DFT results

m-hafnium(IV) oxide, Fᵢ, net spin 1 μB at charge 0 and 0 μB at charge -1, in a metastable form at charge -1 by DFT-HSE06 (remark: the host also self-traps holes; such energies were too low in their lab check) => vertical emission energy for radiative hole capture at charge state -1 0.20 eV, vertical hole photoionization energy of the defect in charge state 0 3.61 eV